Computed values

Task: estimate the GGA-PBEsol result for Pb2CaMoO6 (Fm-3m) (remark: without LO-TO splitting).
Answer: top zone-centre optical mode 839 cm-1